compound	theory	shortest interfacial C–Ru bond, adsorbate C to surface Ru [Å]	maximum C-C bond length within the adsorbate [Å]
CpH adsorbed on Ru(10-15)	rev-vdW-DF2	2.19	1.52